Relaxed structures from a DFT study of one H2O molecule in amorphous In2O3

They can include metastable forms, forms that only their symmetry keeps from distorting, and reference structures, such as a clean host or a free molecule. Many lattices were held, and may come from another functional. Learned potentials proposed many of the starting structures, and made any amorphous part.

A cell of the film with one added H2O (2 H, 42 In and 64 O atoms), relaxed in r2SCAN+rVV10:
108
Lattice="11.0326 0.1189 -0.1211 0.1202 11.4034 -0.1366 -0.1226 -0.1391 10.7845" pbc="T T T"
In 6.076 0.345 -0.053
O 8.058 5.019 -0.083
O 10.532 0.133 0.077
H 8.864 4.428 0.053
In 10.349 7.025 0.054
O 9.887 3.302 0.245
H 7.111 4.659 0.271
In 4.93 6.38 0.467
In 0.619 9.666 0.529
O 3.72 2.876 0.571
In 2.242 4.401 0.602
O 5.869 4.432 0.62
O 1.357 7.592 0.607
O 4.197 11.369 0.636
In 8.223 2.4 1.037
O 7.108 10.158 1.049
In 0.177 1.758 1.24
O 6.816 7.203 1.158
O 4.243 8.305 1.24
O 9.82 8.97 1.203
O 6.462 1.558 1.664
O 9.556 6.253 1.77
O 3.448 5.723 2.006
In 5.129 3.065 2.137
O 1.067 3.689 2.209
O 9.476 1.19 2.34
O 1.803 9.743 2.35
In 2.362 7.635 2.417
In 8.662 10.671 2.412
In 6.029 8.766 2.455
In 3.42 11.29 2.56
O 8.45 3.775 2.67
In 7.437 5.638 2.653
O 1.39 1.036 2.789
In 10.611 4.989 2.984
In 9.724 7.941 3.172
O 4.098 1.783 3.424
O 7.85 8.919 3.493
O 0.581 6.868 3.616
O 5.087 10.266 3.563
O 5.816 4.343 3.69
O 5.914 6.987 3.701
In 2.141 2.756 3.858
O 10.183 9.912 3.96
In 4.202 5.75 4.111
In 0.895 10.856 4.092
In 9.063 2.291 4.183
O 7.762 0.442 4.304
O 8.745 6.287 4.255
O 3.181 7.628 4.37
O 10.583 3.783 4.619
O 2.415 4.728 4.613
O 2.825 11.113 4.622
In 5.703 0.662 4.659
O 10.506 0.933 5.237
In 7.211 7.525 5.276
In 3.856 9.446 5.352
In 1.313 7.144 5.601
In 9.146 10.835 5.684
O 2.293 2.222 5.838
O 8.157 3.194 5.86
In 6.237 4.111 5.918
O 5.431 2.205 5.991
In 9.608 4.945 6.2
O 1.831 9.099 6.154
O 4.572 5.332 6.253
O 8.144 9.035 6.347
O 5.034 10.996 6.333
O 5.428 8.348 6.441
O 10.489 6.881 6.468
O 7.425 5.878 6.588
In 2.506 4.259 6.694
In 0.569 1.678 6.924
In 3.865 1.338 7.117
O 7.742 0.328 7.296
O 0.497 3.794 7.333
O 2.311 6.282 7.275
O 10.465 10.348 7.363
In 6.542 10.042 7.511
In 4.458 6.926 7.651
In 9.614 8.332 7.772
In 7.907 2.364 7.882
O 2.043 0.458 7.964
In 1.465 9.822 8.05
O 10.011 1.748 8.211
O 3.268 3.091 8.206
O 9.038 4.306 8.184
O 6.324 3.758 8.265
In 7.454 5.555 8.705
O 3.175 8.261 8.749
O 8.252 9.653 8.975
In 9.268 -0.003 9.127
O 4.727 1.192 9.249
In 10.736 3.577 9.166
O 0.261 8.267 9.188
In 1.758 6.716 9.285
O 5.814 6.805 9.299
O 8.757 7.121 9.372
O 5.68 9.767 9.455
In 4.74 3.414 9.596
O 7.669 1.299 9.933
In 2.738 1.028 10.047
O 3.371 5.38 9.951
O 1.998 10.394 10.051
O 0.504 5.22 10.196
O 1.211 2.372 10.392
In 7.292 8.43 10.359
In 3.825 9.38 10.363

A cell of the film with one added H2O (2 H, 42 In and 64 O atoms), relaxed in r2SCAN+rVV10:
108
Lattice="11.0326 0.1189 -0.1211 0.1202 11.4034 -0.1366 -0.1226 -0.1391 10.7845" pbc="T T T"
In 10.437 6.952 -0.006
O 10.684 11.494 0.002
O 9.839 3.379 0.245
O 3.774 3.025 0.376
In 5.06 6.42 0.391
In 2.212 4.413 0.578
O 1.397 7.572 0.608
In 0.692 9.658 0.571
O 4.182 11.415 0.714
O 6.298 4.686 0.833
In 8.065 2.75 0.919
O 6.848 7.399 1.119
O 9.766 8.945 1.06
O 4.242 8.262 1.244
O 7.133 10.352 1.151
In 0.055 1.78 1.278
O 6.277 1.888 1.372
O 9.406 6.229 1.595
In 4.975 3.47 2.019
O 3.572 5.586 2.004
O 0.951 3.804 2.15
O 9.284 1.295 2.229
In 2.414 7.631 2.399
O 1.894 9.761 2.36
In 8.753 10.71 2.436
In 6.011 8.854 2.492
In 7.336 5.653 2.559
In 3.385 0.155 2.821
O 1.256 1.065 2.846
H 6.225 1.515 2.784
O 8.452 3.816 2.75
In 10.378 4.967 2.915
In 9.7 7.914 3.059
O 3.696 2.287 3.195
O 0.546 6.865 3.474
O 7.882 8.915 3.49
O 5.902 7.018 3.657
O 5.144 10.301 3.712
O 5.981 1.696 3.765
H 4.986 1.994 3.765
O 5.775 4.412 3.769
In 1.797 2.951 3.905
O 10.285 9.838 3.872
O 8.763 6.254 4.141
In 0.984 10.817 4.091
In 9.071 2.217 4.164
In 4.183 5.761 4.177
O 3.194 7.63 4.342
O 8.043 0.274 4.39
O 10.638 3.702 4.55
O 2.243 4.957 4.728
O 2.895 11.213 4.689
O 10.579 0.854 5.246
In 7.258 7.453 5.218
In 6.18 0.33 5.312
In 3.865 9.434 5.323
In 1.307 7.027 5.49
In 9.317 10.666 5.707
O 2.255 2.298 5.819
In 6.238 4.006 5.842
O 8.191 3.104 5.881
O 1.797 9.057 6.066
In 9.615 4.843 6.235
O 5.531 2.095 6.328
O 4.561 5.211 6.288
O 10.501 6.784 6.428
O 5.476 8.255 6.405
O 8.201 8.901 6.379
O 7.45 5.772 6.513
O 4.95 10.831 6.574
In 2.445 4.274 6.738
In 0.546 1.663 6.923
O 7.594 0.18 7.104
In 3.754 1.276 7.069
O 0.401 3.77 7.339
O 2.322 6.312 7.281
O 10.502 10.281 7.422
In 4.44 6.883 7.609
In 6.559 9.812 7.631
In 9.663 8.219 7.781
O 1.974 0.422 7.941
In 7.802 2.244 7.868
In 1.531 9.751 8.012
O 9.942 1.703 8.175
O 3.1 3.022 8.218
O 8.962 4.282 8.265
O 6.361 3.758 8.391
In 7.416 5.576 8.648
O 3.232 8.31 8.737
O 8.339 9.633 8.972
In 9.463 11.38 9.053
O 4.646 1.145 9.215
In 10.668 3.541 9.196
O 5.789 6.727 9.204
O 0.283 8.192 9.195
In 1.845 6.734 9.292
In 4.673 3.412 9.435
O 8.739 7.043 9.415
O 5.774 9.721 9.594
O 7.684 1.263 9.85
O 3.432 5.402 9.948
In 2.695 1.024 10.048
O 2.024 10.367 10.029
O 0.57 5.195 10.11
O 1.157 2.327 10.444
In 3.866 9.408 10.414
In 7.617 8.602 10.595
In 5.935 0.266 10.694

A cell of the film with one added H2O (2 H, 42 In and 64 O atoms), relaxed in r2SCAN+rVV10:
108
Lattice="11.0114 0.0667 -0.1634 0.0667 11.1429 -0.1316 -0.1634 -0.1316 11.095" pbc="T T T"
O 6.386 5.509 -0.097
In 4.335 9.718 0.104
In 6.034 3.443 0.185
O 0.223 7.872 0.313
H 7.591 5.294 0.375
O 3.383 0.623 0.482
O 3.981 3.902 0.463
O 0.562 10.587 0.616
In 7.634 0.717 0.725
In 9.814 3.181 0.744
O 2.911 8.396 0.779
O 8.466 4.957 0.951
In 10.082 6.485 1.148
In 4.514 5.97 1.207
In 7.25 8.391 1.166
O 0.83 2.205 1.353
In 2.044 3.977 1.444
O 6.16 1.976 1.718
O 8.107 10.184 1.75
In 1.233 9.038 1.87
O 10.913 4.656 1.953
H 8.173 4.774 1.963
O 5.139 10.179 2.031
O 9.011 1.758 2.204
O 2.632 5.852 2.195
O 5.677 7.459 2.218
In 4.34 1.011 2.36
O 8.459 7.233 2.499
O 5.508 4.704 2.684
O 2.999 2.682 2.901
O 0.136 7.466 3.024
In 1.292 1.343 3.217
O 8.094 4.474 3.23
In 9.275 10.978 3.224
O 0.321 10.548 3.291
In 7.277 2.581 3.469
In 6.766 6.115 3.614
O 2.566 8.562 3.626
In 4.659 8.852 3.555
O 2.884 0.132 3.928
In 10.133 4.364 3.872
In 1.894 6.552 4.029
In 4.423 3.686 4.115
O 5.35 1.797 4.269
In 9.578 7.836 4.259
O 0.328 2.608 4.56
O 8.139 1.117 4.664
O 5.292 7.142 4.852
O 8.726 9.675 4.889
O 3.005 4.852 5.006
In 1.482 9.816 4.967
O 0.373 5.532 5.173
O 5.502 9.946 5.186
O 8.041 6.743 5.284
O 8.949 3.647 5.408
In 4.086 0.572 5.651
O 5.897 4.413 5.691
O 0.047 8.408 5.848
In 9.827 1.886 5.9
In 7.055 -0.026 6.075
O 0.118 0.117 6.105
In 1.536 3.719 6.093
O 2.519 7.303 6.104
In 6.544 8.007 6.333
O 2.885 2.136 6.417
In 4.188 5.984 6.352
O 2.731 10.419 6.552
In 8.099 5.004 6.661
In 9.91 9.95 6.843
In 0.676 6.725 7.099
O 5.542 1.036 7.159
O 8.753 0.65 7.267
O 0.158 2.679 7.439
In 5.731 3.117 7.436
O 7.384 9.534 7.383
O 9.977 5.663 7.539
In 1.477 0.934 7.628
O 4.862 7.658 7.623
In 3.081 8.745 7.76
O 1.741 4.878 7.873
O 7.739 3.36 7.963
O 7.235 6.512 7.978
O 4.624 4.855 8.057
O 9.895 8.546 8.31
O 1.537 7.761 8.723
O 0.459 10.925 8.896
In 8.657 1.76 9.025
In 0.002 4.169 9.049
In 9 6.837 9.073
O 3.694 10.064 9.193
O 2.382 1.954 9.307
In 5.537 6.475 9.301
O 5.083 2.704 9.423
In 7.104 9.612 9.411
In 3.196 4.084 9.47
In 4.247 0.857 9.583
O 8.679 10.994 9.945
O 10.406 2.485 9.95
In 10.353 9.581 10.061
O 9.912 5.47 10.259
O 3.716 6.187 10.285
O 5.95 11.041 10.435
O 5.781 8.293 10.505
O 1.44 4.681 10.599
In 1.773 6.858 10.567
O 8.421 8.245 10.571
In 1.171 0.887 10.754
O 7.769 2.444 10.817

A cell of the film with one added H2O (2 H, 42 In and 64 O atoms), relaxed in r2SCAN+rVV10:
108
Lattice="11.1558 -0.2414 0.0175 -0.2444 11.0347 -0.1918 0.016 -0.192 11.0832" pbc="T T T"
O 7.664 5.723 0.135
In 4.386 1.061 0.318
O 10.383 3.703 0.26
O 0.2 1.161 0.384
O 2.426 7.374 0.392
In 6.56 9.736 0.419
O 2.495 10.602 0.367
O 5.21 8.042 0.582
In 9.545 10.657 0.842
O 2.041 4.718 0.923
O 2.659 2.22 0.956
In 6.486 4.17 1.022
In 8.786 7.339 0.974
In 0.667 6.257 1.347
O 5.615 -0.002 1.692
O 5.279 2.596 1.67
O 8.138 9.267 1.745
In 1.549 0.769 2.058
In 9.696 3.058 2.067
O 4.953 5.413 2.094
In 3.803 7.342 2.095
H 4.526 9.981 2.097
In 3.525 3.668 2.248
O 10.504 7.363 2.218
O 8.963 1.176 2.425
O 10.735 10.34 2.555
O 7.833 3.918 2.67
O 3.986 9.37 2.688
O 10.79 4.646 2.923
O 7.946 6.826 2.943
O 1.852 7.229 2.994
H 3.103 9.89 2.95
O 0.463 2.32 3.262
In 5.632 0.988 3.449
In 0.548 8.924 3.401
O 2.015 10.526 3.352
In 6.159 6.186 3.774
O 3.746 1.861 3.872
In 7.958 8.886 3.863
O 2.812 4.476 4.004
In 9.853 6.164 4.013
O 4.432 7.272 4.126
In 10.165 0.778 4.165
O 6.251 10.271 4.281
In 0.85 3.968 4.515
In 7.49 3.459 4.647
O 9.86 8.14 4.638
In 2.455 6.771 4.959
O 5.838 4.685 5.13
O 8.796 10.419 5.053
O 6.211 1.915 5.197
In 2.605 0.554 5.265
O 0.453 5.916 5.327
O 6.932 7.604 5.329
In 4.153 3.476 5.434
O 1.258 8.723 5.409
O 8.964 2.186 5.52
O 8.713 5.077 5.462
In 5.169 8.933 5.487
O 0.455 0.524 5.682
In 7.548 0.495 6.246
In 10.329 9.38 6.25
O 3.762 10.542 6.252
O 2.798 2.233 6.424
O 0.335 3.442 6.546
O 2.854 5.295 6.469
O 3.758 7.826 6.539
In 7.969 6.436 6.889
In 9.477 3.698 6.989
In 2.175 9.02 7.233
O 6.356 9.849 7.202
In 4.526 6.108 7.423
In 0.999 5.432 7.457
In 0.058 1.41 7.557
O 4.698 3.937 7.584
O 9.215 8.042 7.624
O 0.409 10.221 7.815
O 9.23 0.002 7.856
O 6.789 1.434 8.053
O 7.798 4.432 8.109
O 6.364 6.828 8.051
O 10.176 5.429 8.19
In 5.022 -0.03 8.312
O 1.299 7.37 8.29
In 3.047 2.791 8.35
In 7.883 9.37 8.597
O 9.978 2.546 8.741
In 6.154 3.299 8.895
O 2.898 9.978 8.882
O 1.474 1.603 9.138
O 1.895 4.325 9.218
In 10.633 7.471 9.194
O 4.087 6.934 9.321
In 8.449 1.339 9.417
O 4.497 1.752 9.464
In 9.178 4.506 9.945
In 1.031 10.659 9.852
O 5.205 10.196 10.03
In 6.141 6.589 10.135
O 7.686 8.07 10.25
O 5.168 4.609 10.384
In 3.17 5.454 10.448
In 3.559 8.732 10.444
O 7.571 2.916 10.501
O 10.619 9.123 10.489
O 8.306 -0.314 10.599
In 1.037 2.891 10.814
O 10.332 6.189 10.83

A cell of the film with one added H2O (2 H, 42 In and 64 O atoms), relaxed in r2SCAN+rVV10:
108
Lattice="11.1558 -0.2414 0.0175 -0.2444 11.0347 -0.1918 0.016 -0.192 11.0832" pbc="T T T"
O 10.246 6.339 -0.008
O 10.413 3.561 0.234
O 7.659 5.569 0.24
In 4.321 0.911 0.346
O 0.205 1.064 0.367
O 2.399 10.373 0.352
In 6.402 9.67 0.513
O 4.829 8.051 0.584
O 2.08 4.748 0.94
O 2.682 2.161 0.961
In 9.472 10.724 1.017
In 6.583 3.95 1.105
In 8.699 7.264 1.166
In 0.717 6.366 1.39
O 5.362 2.296 1.658
O 4.875 10.599 1.736
O 8.065 9.318 1.873
In 1.544 0.742 2.032
In 9.727 3.091 2.086
In 3.539 8.924 2.094
In 3.589 3.647 2.179
O 5.131 5.077 2.162
O 8.944 1.226 2.494
O 10.448 7.448 2.455
O 10.783 10.421 2.641
O 1.974 7.531 2.747
O 7.905 3.884 2.78
O 10.799 4.746 2.881
O 7.854 6.825 3.055
O 0.452 2.376 3.169
O 2.289 10.381 3.17
In 5.588 1.01 3.383
In 0.577 9.017 3.42
In 5.92 6.325 3.618
O 4.414 7.807 3.654
O 3.662 1.955 3.841
O 2.839 4.566 3.884
In 7.828 8.899 3.954
In 9.871 6.187 4.117
O 6.229 10.384 4.132
In 10.115 0.898 4.228
In 0.883 4.028 4.391
In 2.677 6.624 4.616
In 7.415 3.639 4.765
O 8.798 10.446 5.029
In 2.534 0.627 5.095
O 6.095 2.066 5.145
O 5.699 4.92 5.165
O 0.657 6.05 5.169
O 9.303 7.87 5.199
O 6.587 7.683 5.341
In 4.953 9.12 5.299
O 0.777 8.959 5.421
In 4.173 3.425 5.458
O 0.487 0.708 5.564
O 8.881 2.233 5.572
O 8.764 5.081 5.608
O 3.457 10.469 6.066
In 7.543 0.591 6.233
O 3.665 7.7 6.238
O 0.381 3.565 6.397
O 2.997 5.157 6.352
In 10.146 9.442 6.436
O 2.772 2.166 6.534
In 8.088 6.803 6.672
O 5.949 10.203 6.772
In 2.108 9.059 7.004
In 9.561 3.676 7.103
In 4.699 6.036 7.189
In 1.164 5.438 7.324
In 0.521 1.569 7.455
O 4.873 3.851 7.565
H 6.448 9.389 7.616
O 8.807 10.697 7.729
O 0.459 10.439 7.764
O 9.513 7.82 7.911
O 6.559 6.388 8.021
O 6.859 1.424 8.095
O 1.446 7.39 8.069
H 6.513 7.808 8.232
O 8.001 4.215 8.345
In 4.997 0.029 8.375
In 3.23 2.864 8.421
O 10.517 5.209 8.437
O 6.664 8.786 8.469
O 10.164 2.247 8.611
O 2.915 9.951 8.726
In 6.261 3.248 8.999
O 1.699 1.607 9.239
O 1.993 4.338 9.189
O 4.242 6.822 9.189
In 8.614 9.171 9.223
In 8.54 1.21 9.373
In -0.096 7.4 9.409
O 4.577 1.749 9.543
In 0.984 10.635 9.804
In 9.205 4.47 10.06
In 3.486 8.582 10.144
O 5.112 10.263 10.133
In 6.154 6.418 10.199
O 10.491 9.056 10.37
O 5.144 4.513 10.452
In 3.175 5.513 10.473
O 7.655 2.723 10.613
O 7.574 7.909 10.661
O 8.27 -0.312 10.801
In 1.099 2.896 10.79
O 1.894 7.196 10.867

A cell of the film (42 In and 63 O atoms), relaxed in r2SCAN+rVV10:
105
Lattice="11.1558 -0.2414 0.0175 -0.2444 11.0347 -0.1918 0.016 -0.192 11.0832" pbc="T T T"
O 7.655 5.738 0.147
In 4.38 1.016 0.346
O 10.413 3.727 0.272
O 2.383 7.371 0.35
O 2.446 10.56 0.317
O 0.223 1.142 0.405
In 6.504 9.781 0.525
O 5.145 8.069 0.62
O 2.058 4.709 0.909
In 9.561 10.662 0.86
O 2.669 2.193 0.968
In 6.49 4.169 1.037
In 8.783 7.363 0.984
In 0.633 6.215 1.327
O 5.119 10.857 1.604
O 5.305 2.562 1.667
O 8.141 9.295 1.776
In 3.762 7.305 2.016
In 1.628 0.699 2.088
In 9.709 3.051 2.071
O 4.94 5.419 2.125
O 10.531 7.374 2.218
In 3.533 3.644 2.251
O 8.983 1.167 2.43
O 10.791 10.34 2.575
O 7.85 3.924 2.663
O 10.788 4.652 2.922
O 7.942 6.847 2.954
O 1.883 7.185 2.969
O 0.478 2.316 3.264
O 2.23 10.414 3.292
In 0.645 8.933 3.381
In 5.53 0.922 3.455
O 3.689 1.906 3.849
In 6.114 6.28 3.774
O 4.482 7.618 3.924
In 7.971 8.9 3.884
O 2.831 4.522 3.994
In 9.862 6.18 4.017
In 10.18 0.778 4.169
O 6.255 10.297 4.302
In 0.868 3.97 4.497
In 7.439 3.496 4.631
O 9.877 8.157 4.637
In 2.481 6.77 4.937
O 5.787 4.762 5.125
O 8.793 10.438 5.076
In 2.615 0.491 5.214
O 6.147 1.953 5.164
O 0.468 5.914 5.314
O 6.924 7.617 5.349
In 4.149 3.453 5.43
O 1.291 8.691 5.397
O 8.915 2.198 5.51
O 8.701 5.087 5.459
In 5.212 8.979 5.556
O 0.465 0.496 5.676
In 7.537 0.532 6.24
In 10.324 9.378 6.256
O 3.789 10.535 6.262
O 2.801 2.177 6.409
O 0.321 3.429 6.523
O 2.861 5.28 6.459
O 3.788 7.766 6.464
In 7.972 6.44 6.904
In 9.46 3.696 6.979
In 2.206 8.989 7.216
O 6.385 9.87 7.242
In 0.999 5.413 7.436
In 4.546 6.072 7.419
In 0.061 1.413 7.544
O 4.698 3.909 7.585
O 9.199 8.052 7.649
O 0.432 10.177 7.802
O 9.26 0.012 7.889
O 6.8 1.451 8.057
O 7.793 4.436 8.116
O 6.365 6.82 8.067
O 10.179 5.434 8.176
In 5.035 -0.015 8.334
In 3.045 2.75 8.336
O 1.326 7.345 8.286
O 9.98 2.566 8.742
In 7.906 9.393 8.667
O 2.923 9.97 8.849
In 6.15 3.303 8.918
O 1.461 1.582 9.133
O 1.891 4.294 9.195
In 10.653 7.461 9.175
O 4.091 6.938 9.312
In 8.462 1.349 9.431
O 4.496 1.752 9.487
In 1.007 10.642 9.835
In 9.178 4.509 9.945
O 5.214 10.214 10.058
In 6.127 6.603 10.155
O 7.617 8.11 10.318
O 5.159 4.621 10.401
In 3.144 5.448 10.404
In 3.552 8.744 10.426
O 7.583 2.931 10.511
O 10.559 9.127 10.454
O 8.278 -0.281 10.65
In 1.048 2.858 10.829
O 10.311 6.201 10.821

A cell of the film with one added H2O (2 H, 42 In and 64 O atoms), relaxed in r2SCAN+rVV10:
108
Lattice="11.0638 -0.0253 -0.0819 -0.0241 11.4041 -0.0858 -0.0819 -0.0889 11.0523" pbc="T T T"
In 9.005 1.546 -0.056
In 1.213 0.403 0.014
In 7.03 3.996 0.147
O 5.209 10.232 0.214
O 7.024 8.058 0.283
O 3.984 7.583 0.608
O 7.814 11.271 0.588
O 10.107 9.117 0.683
In 3.618 3.399 1.028
O 5.251 4.888 1.059
O 8.212 5.423 1.129
O 10.562 0.807 1.194
O 0.067 6.639 1.222
O 2.287 10.339 1.256
O 4.885 1.666 1.431
In 8.926 7.368 1.355
O 2.204 1.808 1.484
O 2.478 5.094 1.461
O 7.914 2.666 1.579
O 10.627 3.889 1.749
In 0.975 8.661 1.75
In 6.088 9.15 1.898
In 9.402 10.53 2.068
In 3.515 0.292 2.449
In 6.742 1.17 2.369
In 4.028 6.329 2.38
O 8.083 8.834 2.649
In 0.564 2.269 2.654
In 8.707 4.307 2.803
In 0.657 5.552 2.957
O 5.437 10.907 2.957
O 1.975 7.332 3.092
O 5.369 7.737 3.171
O 0.024 9.844 3.269
O 9.682 6.127 3.382
O 8.275 0.119 3.541
O 1.455 3.834 3.951
H 8.766 8.579 3.958
O 2.552 0.511 4.225
H 10.259 8.906 4.253
O 10.917 1.361 4.353
O 6.784 1.929 4.417
O 3.888 5.851 4.374
O 7.091 5.302 4.523
O 9.245 3.567 4.665
O 9.46 8.515 4.728
In 6.505 11.026 4.778
O 4.237 2.872 4.887
In 0.822 10.931 4.905
In 6.232 7.211 5.011
In 8.856 1.523 5.075
In 2.704 7.545 5.06
In 6.087 3.679 5.405
In 9.122 5.762 5.427
In 0.235 3.274 5.629
In 3.057 4.435 5.617
O 1.926 9.303 5.648
O 0.1 5.4 5.745
O 6.766 9.204 5.709
In 3.489 1.233 5.972
O 4.55 7.879 6.095
O 5.007 11.255 6.191
O 7.957 0.132 6.41
O 7.944 7.134 6.479
O 10.534 10.46 6.498
In 8.726 9.338 6.585
O 1.976 3.104 6.842
O 2.355 6.23 6.765
O 10.054 2.195 6.867
O 4.884 4.868 6.906
O 1.842 0.346 7.16
O 7.013 3.019 7.22
In 5.137 9.496 7.335
O 9.337 5.2 7.681
In 0.435 5.935 7.727
In 1.473 9.613 7.661
In 6.616 1.052 7.798
O 4.443 1.88 7.845
In 4.123 6.719 7.796
O 0.113 7.963 7.923
In 10.533 0.512 8.092
In 8.84 3.257 8.199
In 7.899 6.694 8.53
O 3.348 8.868 8.455
In 2.338 1.922 8.638
In 5.059 3.751 8.695
O 5.9 7.744 8.693
O 8.521 9.032 8.707
O 5.911 10.855 8.828
O 8.657 1.029 8.963
O 0.311 10.419 9.395
O 6.614 5.139 9.479
O 3.83 5.659 9.541
O 0.493 1.765 9.62
O 0.759 5.141 9.636
In 10.459 8.499 9.728
O 6.305 2.275 9.946
O 2.973 0.064 9.982
O 3.585 2.871 10.078
O 9.272 6.753 10.133
In 7.099 9.724 10.12
O 8.969 3.453 10.254
In 4.853 0.823 10.401
In 5.49 6.585 10.605
In 3.273 9.353 10.562
O 1.463 8.171 10.675
In 2.163 6.192 10.756
In 10.219 4.971 10.933

A cell of the film with one added H2O (2 H, 42 In and 64 O atoms), relaxed in r2SCAN+rVV10:
108
Lattice="11.0638 -0.0253 -0.0819 -0.0241 11.4041 -0.0858 -0.0819 -0.0889 11.0523" pbc="T T T"
In 1.222 0.385 0.03
In 9.078 1.528 -0.012
In 7.056 4.002 0.148
O 5.23 10.223 0.187
O 7.047 8.056 0.256
O 3.998 7.544 0.583
O 7.822 11.26 0.613
O 10.104 9.104 0.716
In 3.638 3.361 1.024
O 5.271 4.871 1.051
O 10.59 0.775 1.24
O 8.255 5.41 1.157
O 0.05 6.613 1.214
O 2.294 10.328 1.211
O 4.885 1.645 1.436
O 2.499 5.062 1.427
In 8.953 7.362 1.44
O 2.239 1.769 1.464
O 7.951 2.666 1.565
O 10.695 3.83 1.756
In 0.983 8.657 1.777
In 6.228 9.215 1.869
In 9.404 10.481 2.171
In 6.769 1.19 2.355
In 4.052 6.309 2.353
In 3.504 0.194 2.511
In 0.65 2.186 2.716
O 8.105 8.811 2.708
In 8.826 4.26 2.778
In 0.7 5.518 2.922
O 5.509 10.958 2.911
O 1.955 7.266 3.06
O 5.388 7.804 3.123
O 0.069 9.873 3.235
O 9.728 6.129 3.426
H 4.335 8.898 3.55
O 8.254 0.131 3.592
O 3.544 9.46 3.837
O 1.469 3.822 3.974
O 2.379 0.665 4.172
O 3.895 5.889 4.342
O 10.868 1.362 4.4
O 6.761 1.966 4.422
H 3.852 10.003 4.629
O 9.208 3.564 4.683
O 7.082 5.386 4.666
In 6.381 11.18 4.828
O 4.238 2.904 4.851
In 0.763 10.866 4.91
In 6.333 7.334 4.963
In 2.694 7.617 5.014
In 8.833 1.518 5.112
In 6.074 3.706 5.432
In 9.13 5.7 5.438
In 0.252 3.219 5.647
In 3.037 4.469 5.566
O 6.729 9.318 5.709
O 0.104 5.311 5.812
O 1.702 9.211 5.77
O 4.545 10.969 5.836
In 3.394 1.309 5.936
O 4.589 7.867 6.068
O 8.196 7.354 6.358
O 10.332 10.543 6.388
O 7.793 0.231 6.466
In 8.626 9.452 6.629
O 2.361 6.247 6.726
O 2.045 3.018 6.802
O 10.031 2.219 6.908
O 4.842 4.826 6.902
O 1.713 0.317 7.192
O 7.025 3.092 7.273
In 5.082 9.527 7.301
O 9.271 5.278 7.65
In 0.455 5.984 7.724
In 4.146 6.695 7.747
O 4.509 1.79 7.782
In 1.502 9.592 7.763
In 6.736 1.153 8.022
O 0.107 7.982 7.98
In 10.583 0.518 8.082
In 8.87 3.341 8.213
In 7.927 6.773 8.482
O 3.38 8.831 8.477
In 2.369 1.864 8.648
O 5.942 7.697 8.623
In 5.061 3.731 8.68
O 8.511 9.055 8.725
O 5.9 10.836 8.764
O 8.709 0.984 9.02
O 0.287 10.412 9.403
O 6.63 5.112 9.474
O 3.847 5.651 9.51
O 0.522 1.76 9.639
O 0.757 5.132 9.608
In 10.446 8.487 9.78
O 2.973 0.03 9.94
O 6.314 2.229 9.97
O 3.621 2.837 10.053
O 9.262 6.74 10.117
In 7.108 9.749 10.116
O 8.993 3.44 10.262
In 4.835 0.786 10.442
In 5.518 6.582 10.569
In 3.288 9.316 10.585
In 2.182 6.169 10.73
O 1.468 8.147 10.683
In 10.224 4.982 10.928

A cell of the film with one added H2O (2 H, 42 In and 64 O atoms), relaxed in r2SCAN+rVV10:
108
Lattice="11.0822 0.0886 -0.5153 0.0852 11.2186 0.0226 -0.5166 0.017 11.3726" pbc="T T T"
O 10.575 7.635 -0.186
In 5.921 9.572 -0.248
O 7.73 6.309 0.19
O 4.679 11.252 0.16
O 9.97 4.334 0.311
In 0.466 5.529 0.27
In 5.888 1.485 0.744
O 9.537 1.601 0.719
O 7.003 3.303 0.652
O 1.785 3.716 0.794
O 10.599 10.173 0.995
O 4.571 5.49 1.132
O 4.68 8.681 1.224
In 3.172 10.289 1.164
In 8.588 10.86 1.217
O 1.822 8.753 1.437
O 7.448 9.042 1.4
In 3.227 7.107 1.573
O 1.964 0.934 1.742
In 8.951 3.407 1.865
In 7.777 7.057 2.139
In 5.786 4.249 2.176
O 1.224 6.125 2.245
O 6.833 0.37 2.345
O 4.879 2.384 2.41
In 0.109 8.079 2.435
In 0.037 0.724 2.578
O 7.729 5.039 2.73
O 10.931 2.788 2.845
O 9.664 7.28 2.915
In 5.892 9.597 2.874
In 1.287 4.197 2.993
O 3.935 10.522 3.167
O 9.561 11.174 3.211
In 3.281 1.402 3.32
O 3.431 7.609 3.644
O 6.44 7.634 3.706
O 8.384 2.822 3.844
O 2.753 3.313 4.204
O 5.471 4.673 4.173
In 7.788 0.797 4.266
O 1.31 0.072 4.427
In 2.649 9.376 4.447
O 0.687 8.57 4.515
In 4.781 6.568 4.742
O 6.715 10.198 4.721
In 10.537 6.887 4.782
In 10.692 10.406 4.843
In 10.279 2.855 4.947
In 7.632 4.644 4.897
O 0.35 4.819 5.023
O 3.947 1.095 5.297
In 4.918 2.996 5.334
O 8.573 6.365 5.553
In 7.454 8.284 5.639
O 9.584 0.894 5.74
O 6.571 1.678 5.733
O 9.478 8.921 5.668
O 3.4 5.687 6.138
In 2.028 4.097 6.174
O 3.447 9.903 6.341
In 5.466 11.011 6.299
In 2.144 0.7 6.39
O 9.032 3.758 6.423
O 5.749 7.278 6.404
O 6.283 4.283 6.541
O 0.882 2.383 6.625
H 3.085 6.82 6.837
H 3.1 8.492 7.036
O 3.73 3.135 7.071
O 0.065 6.709 7.306
O 6.791 9.628 7.293
O 0.652 10.493 7.354
O 2.998 7.621 7.548
In 7.232 2.759 7.621
In 9.438 5.439 7.631
In 10.247 8.655 7.582
In 10.361 0.837 7.761
In 4.694 5.019 7.81
O 5.728 0.798 8.135
O 8.724 7.319 8.255
In 5.517 8.14 8.279
O 2.586 0.761 8.428
O 8.483 1.455 8.646
In 4.173 1.971 8.861
O 2.845 4.955 8.899
In 1.48 6.519 8.944
In 2.343 10.003 8.941
O 9.637 10.21 8.948
In 7.469 10.849 8.972
O 5.635 3.433 9.098
O 8.238 4.215 9.094
O 5.659 6.253 9.174
O 0.878 8.511 9.377
O 4.189 9.251 9.414
O -0.129 5.242 9.593
O 6.89 8.933 9.833
O -0.043 1.95 9.859
In 9.33 2.775 10.249
In 8.23 7.46 10.225
In 6.618 4.75 10.372
O 3.48 2.568 10.777
O 1.491 10.814 10.771
O 6.732 0.172 10.929
In 2.926 4.592 10.987
In 1.567 1.761 11.122
O 1.891 6.441 11.091
In -0.095 9.44 11.074
